Calculated properties

At the r²SCAN+D3(BJ) level, ReW2S5Te (Cm) shows a mean distance d_avg of the 6 nearest atoms from the Re site of 2.440 angstrom.